{"compound": "BaSrSi3", "space_group": "Amm2", "method": "PET-OMat-S (machine-learned potential)", "formation energy [eV/atom]": -0.37}
{"compound": "barium azide", "space_group": "No. 11", "method": "DFT-LDA", "remark": "doubtful: it includes the strain energy of another functional's geometry", "formation energy [eV/atom]": -0.49, "experimental value": "formation enthalpy = -5.3 kcal/mol, or -0.0328 eV/atom"}
{"compound": "ordered Hf0.8Zr0.2Se2", "space_group": "No. 12", "method": "rev-vdW-DF2", "formation energy [eV/atom]": -1.35}
{"compound": "Ta3Ru4Al", "space_group": "R-3m", "method": "MACE-MPA-0 (machine-learned potential)", "formation energy [eV/atom]": -0.51}
{"compound": "SnSiGe2C4", "space_group": "I212121", "method": "r2SCAN meta-GGA", "formation energy [eV/atom]": 0.29}
{"compound": "H3InNF3", "space_group": "No. 39", "method": "r²SCAN+D3(BJ)", "remark": "doubtful: it includes the strain energy of another functional's geometry", "formation energy [eV/atom]": -1.67}
{"compound": "BaRh4Sn6", "space_group": "No. 121", "method": "PET-OMAD-S (machine-learned potential)", "formation energy [eV/atom]": -0.58}
{"compound": "NiSbO2", "space_group": "No. 20", "method": "HSE06 hybrid DFT", "remark": "doubtful: it includes the strain energy of another functional's geometry", "formation energy [eV/atom]": -0.97}
{"compound": "NiPt3TiSi3", "space_group": "Cmm2", "method": "PET-OMat-S (machine-learned potential)", "formation energy [eV/atom]": -0.55}
{"compound": "TiNbRu2", "space_group": "No. 123", "method": "GAM", "remark": "doubtful: it includes the strain energy of another functional's geometry", "formation energy [eV/atom]": -0.45}
{"compound": "In5GaP6", "space_group": "No. 5", "method": "HSE06 hybrid DFT", "formation energy [eV/atom]": -0.36}
{"compound": "lanthanum triiodide", "space_group": "No. 63", "system": "2D sheet, number of layers: 1", "method": "rVV10", "formation energy [eV/atom]": -1.84}
{"compound": "Hf2CoN2", "space_group": "No. 139", "method": "r2SCAN meta-GGA", "formation energy [eV/atom]": -1.52}
{"compound": "InB4N4P", "space_group": "No. 160", "method": "r2SCAN meta-GGA", "formation energy [eV/atom]": -0.22}
{"compound": "iridium monoboride", "space_group": "No. 62", "method": "r2SCAN meta-GGA", "remark": "doubtful: it includes the strain energy of another functional's geometry", "formation energy [eV/atom]": -0.26}
{"compound": "ordered In3Se1.5S2.5", "space_group": "No. 8", "method": "PET-MAD-S 1.6 (machine-learned potential)", "formation energy [eV/atom]": -0.67}